Computed values

Al2GaB6 (space group R-3m)
functional: vdW-DF-cx+SOC
density of states within about 0.2 eV of the Fermi level: 0.128 states/eV per atom

IrSnSe4 (space group C2/m, #12), (100)-plane biaxial strain: +1.6%, cell clamped out of plane
functional: rVV10
density of states within about 0.2 eV of the Fermi level: 0.706 states/eV per atom
energy relative to the unstrained cell: 5.603 meV/atom
mean in-plane stress, positive in tension: 2.220 GPa

MgTaRu2 (space group Fm-3m, #225)
functional: HSE06
density of states within about 0.2 eV of the Fermi level: 0.547 states/eV per atom
mean Fermi velocity: 5.254 10⁵ m/s

Sc6Ga2N (space group Fm-3m), -0.5% biaxial strain in the (001) plane
functional: LDA
density of states within about 0.2 eV of the Fermi level: 0.839 states/eV per atom

CdMgPt2Al (space group I-4m2, #119)
functional: LDA
density of states within about 0.2 eV of the Fermi level: 0.226 states/eV per atom

WTiN (space group P2/m, #10)
functional: PBEsol
density of states within about 0.2 eV of the Fermi level: 0.612 states/eV per atom
Drude plasma energy (mean over directions): 4.032 eV
resistivity times mean free path, ρλ (mean over directions): 11.50 10⁻¹⁶ Ω m²

Ag2In (space group Cmcm, #63), (001) biaxial strain, ε = +0.75%
functional: PBEsol
density of states within about 0.2 eV of the Fermi level: 0.268 states/eV per atom
energy relative to the unstrained cell: 0.856 meV/atom
mean in-plane stress, positive in tension: 0.962 GPa

HfAl7 (space group Fm-3m, #225), at the lattice parameters of HfGa7
functional: OFR2
density of states within about 0.2 eV of the Fermi level: 0.540 states/eV per atom

IrAg2CuAl4 (space group P3m1, #156)
functional: r2SCAN+rVV10+SOC
density of states within about 0.2 eV of the Fermi level: 0.224 states/eV per atom

Au2Bi2O2SSe (space group P4mm), on the lattice of Ag2Bi2O2SSe
functional: rVV10
density of states within about 0.2 eV of the Fermi level: 0.099 states/eV per atom

CaAl3 (space group Fm-3m, #225)
functional: LDA
remark: doubtful
density of states within about 0.2 eV of the Fermi level: 0.585 states/eV per atom
mean Fermi velocity: 7.887 10⁵ m/s

NbNi4Ga (space group C2/m, #12), (010) biaxial strain, ε = -1%
functional: r2SCAN
density of states within about 0.2 eV of the Fermi level: 0.599 states/eV per atom
energy relative to the unstrained cell: 1.269 meV/atom
mean in-plane stress, positive in tension: -1.871 GPa

V2CuC (space group R-3m, #166), at the lattice parameters of V2RhC
functional: mBEEF
density of states within about 0.2 eV of the Fermi level: 0.752 states/eV per atom
mean Fermi velocity: 2.848 10⁵ m/s

Pd4AuIn (space group C2/m, #12), pressure: 12 GPa
functional: TM
density of states within about 0.2 eV of the Fermi level: 0.440 states/eV per atom

LaPd2Al (space group Pmmn, #59), at the lattice parameters of SrPd2Al
functional: PBEsol
remark: doubtful
density of states within about 0.2 eV of the Fermi level: 0.606 states/eV per atom

GaAlNAs (space group Pmn21, #31), at the lattice parameters of GaAlNP
functional: PBEsol
density of states within about 0.2 eV of the Fermi level: 0.090 states/eV per atom